DFT results

* CsK2Au3Sb2 in R-3m, neutral Cs-on-K antisite, 32-atom cell: DFT (r2SCAN) computed largest spacing between adjacent energy levels near the Fermi level 1.188 eV, computed HOMO-LUMO energy gap ΔEHL 1.188 eV
* monoclinic magnesium vanadium iodide Mg2VI6 in C2/m, no. 12, 2D sheet, layer count 2: HSE12 net magnetic moment μ 0.33 μB/atom
* tetragonal RuNi2Pt2Pd intermetallic in I-4m2, no. 119: N12 (remark: doubtful) enthalpy of formation -0.02 eV atom⁻¹
* trigonal Hf2Pt2S3Se5 in P3m1, no. 156, neutral oxygen at an interstitial site, 48-atom supercell: EV93 computed largest spacing between adjacent energy levels near the Fermi level 0.577 eV, computed HOMO-LUMO energy gap ΔEHL 0.577 eV
* tetragonal niobium nickel silicide NbNiSi2 in P4/nmm, no. 129: DFT (PBEsol) cell length a 3.548 Å, lattice constant c 8.598 Å, density ρ 6.375 g cm⁻³, avg. NN distance rNN 2.438 Å, minimum distance between any two atoms 2.295 Å
* rhombohedral strontium lanthanum scandium selenide Sr3La3ScSe8 in R-3m, no. 166, neutral lanthanum vacancy, relative to the pure elements, supercell of 30 atoms: DFT (PBEsol) defect formation enthalpy ΔHf 3.14 eV
* monoclinic yttrium zirconium selenide YZrSe3 (0 1 0) surface in P21/m, no. 11, 3.8 Å thick film: DFT (r2SCAN) electron affinity 4.13 eV
* orthorhombic PtSiS in Pca21, no. 29: PET-OMAD-S (machine-learned potential) (remark: without LO-TO splitting) highest-frequency Γ mode without LO–TO splitting 436 cm^-1
* monoclinic In4GaAs2N3 in C2/m, no. 12: PET-MAD-S 1.6 (machine-learned potential) incompressibility 88 GPa
* TaW3Se5Te3 in P3m1, P substituting for Se (site 1 of 5), 1 in 15: r2SCAN+rVV10 N(E) within ~0.4 eV of EF 0.312 states/eV per atom
* tetragonal hafnium zirconium titanium nitride HfZr2Ti2N5 in I4mm, no. 107, neutral titanium vacancy (site 1 of 2), relative to the pure elements, supercell of 50 atoms: PET-OMAD-S (machine-learned potential) defect formation enthalpy ΔHf 2.78 eV
* orthorhombic ordered Nb3In0.25Al0.75 in Pmmm, no. 47: DFT (PBEsol) N(E) within ~0.4 eV of EF 1.218 states/eV per atom
* AgCuO2 in P21/c, (001) surface, 9.6 Å film: DFT (r2SCAN) work function 5.45 eV
* monoclinic yttrium scandium zirconium nitride Y2ScZr3N6 in C2/m, no. 12: r2SCAN+SOC N(E) within ~0.4 eV of EF 0.248 states/eV per atom
* monoclinic strontium copper bismuth selenide SrCuBiSe3 (0 1 0) surface in P21/m, no. 11, 6.1 Å thick film: DFT (PBEsol) electron affinity 3.66 eV
* monoclinic InAl3Ga2Se5S in Cm, no. 8: rev-vdW-DF2 enthalpy of formation -0.68 eV atom⁻¹